Calculated properties

compound	space group	system	functional	remark	result
Fe8Al3 (10-11)	R-3m, no. 166	film thickness 3.4 Å	SevenNet-l3i5 (machine-learned potential)	-	surface energy 2.5 J/m2
Ti2V3Si4 (010)	P21/c, no. 14	film thickness 12.8 Å	PET-OMat-S (machine-learned potential)	-	surface energy 2.4 J/m2
Hf3ZnGa3	C2/m	Cd substituting for Ga (next to 1 Ga, 5 Hf and 3 Zn), 1 in 18	PBEsol	-	density of states within about 0.4 eV of the Fermi level 0.507 states/eV per atom
Fr2MnCl4	I4/mmm, no. 139	S(Cl) defect (next to 1 Mn), sublattice concentration 1/16	r2SCAN+rVV10	-	net spin moment of the cell 1 μB; largest spin moment on one atom 4.540 μB
Y5Ir4In	P4/mmm, no. 123	-	rev-vdW-DF2	doubtful: it includes the strain energy of another functional's geometry	formation energy -0.8 eV/atom
Mg4In3Ga2	C2/m, no. 12	Mg(In)[0] defect (next to 4 In and 8 Mg), 36-atom simulation cell	HSE06	-	density of states within about 0.4 eV of the Fermi level 0.331 states/eV per atom
Sc3ZrSb2	P-4m2, no. 115	Zr(Sc)[0] defect (5-fold site), 24-atom simulation cell	r²SCAN	-	mean outward shift of the defect site's first shell of neighbours 0.005 Å; largest shift of a host atom 0.046 Å
HfSeTe	P-3m1	sheet, 3 layers	LDA	-	density of states within about 0.2 eV of the Fermi level 0.209 states/eV per atom
La2Zr3Zn2 (11-20)	R3m, no. 160	film thickness 7.6 Å	HSE06	doubtful: it includes the strain energy of another functional's geometry	surface energy 1.2 J/m2
Zr2InAl	I4/mmm, no. 139	-	r²SCAN	-	lattice constant a 4.358 Å; lattice constant c 8.681 Å; density 6.532 g/cm³; mean distance to the nearest neighbour 3.075 Å; shortest distance between two atoms 3.075 Å
CoNi2InSb	P-6m2	(11-20) surface, 4.1 Å film	PBEsol	-	density of states within about 0.2 eV of the Fermi level 1.075 states/eV per atom
nickel arsenic sulfide	P213, no. 198	S(As)[0] defect, 24-atom simulation cell	HSE06	-	density of states within about 0.4 eV of the Fermi level 0.407 states/eV per atom
Cs2LiMnH6	P-3, no. 147	He(i)[0] defect, supercell size: 30 atoms, reference: pure elements	HSE06	doubtful: it includes the strain energy of another functional's geometry	formation energy 0.4 eV
NbAu2	P6/mmm, no. 191	Cd(Nb) defect, sublattice concentration 1/9	r²SCAN	doubtful	substitution energy 0.9 eV
Na2LaTlI6	R3, no. 146	-	r²SCAN	-	lattice constant a 8.180 Å; lattice constant c 22.48 Å
In2Ga3P4As (100)	Imm2, no. 44	film thickness 6.0 Å	HISS	-	ionization potential 5.7 eV